First-principles data

rVV10 run on ordered W0.5Mo0.5STe (space group P-6m2), +1.6% biaxial strain in the (0001) plane (remark: without LO-TO splitting) finished: highest zone-center phonon frequency = 396 cm⁻¹
LDA+SOC run on NbTiSe3Te (space group P3m1) finished: density of states within about 0.2 eV of the Fermi level = 0.844 states/eV per atom
rVV10 run on Cu2CdHfO4 (space group P4mm) finished: density = 7.824 g/cm³, mean distance to the nearest neighbour = 2.120 Å, lattice constant a = 3.975 Å, lattice constant c = 6.476 Å, mean distance from the Hf site to its 4 nearest neighbours = 2.064 Å
PET-MAD-S 1.6 (machine-learned potential) run on Sn2HgSeTe2 (space group P-3m1), -1.5% biaxial strain in the (0001) plane finished: energy relative to the unstrained cell = 2.723 meV/atom, mean in-plane stress, positive in tension = -1.006 GPa
PET-OMAD-S (machine-learned potential) run on W6PtAl (space group Pm-3), +1.5% biaxial strain in the (001) plane finished: volume = 15.7 Å³ per atom
GGA-PBEsol run on ZrMoN2 (space group C2/m), +1.6% biaxial strain in the (001) plane finished: longest distance from Mo to its first shell of neighbours = 2.355 Å, strain normal to the (001) plane = -1.089 %
r²SCAN run on Mg5ZnS6 (space group C2/m), -2% uniaxial strain along [100] finished: lattice constant a = 18.62 Å, lattice constant b = 3.670 Å, lattice constant c = 6.353 Å, density = 3.068 g/cm³, mean distance to the nearest neighbour = 2.559 Å, shortest distance from S to its first shell of neighbours = 2.534 Å
PET-OMat-S (machine-learned potential) run on ZrNbN2 (space group P4/mmm), -1% uniaxial strain along [001] finished: volume = 11.5 Å³ per atom
r2SCAN+rVV10 run on CdSnO2 (space group P-6m2) finished: volume = 16.8 Å³ per atom
GGA-PBEsol run on CoPd (space group R-3m), -0.5% uniaxial strain along [0001] finished: calculated band gap = 0.00 eV [experimental value: unstrained Pd0.5Co0.5 (alloy): band gap = 0 eV (metallic, no gap)]
MACE-MPA-0 (machine-learned potential) run on ordered CsCl0.6Br0.4 (space group Cmmm) finished: shear modulus (Hill average) = 6.50 GPa, Young's modulus (Hill average) = 16.94 GPa
LDA run on ordered Hf0.75Ti0.25O2 (space group Amm2) finished: calculated smallest direct gap = 2.823 eV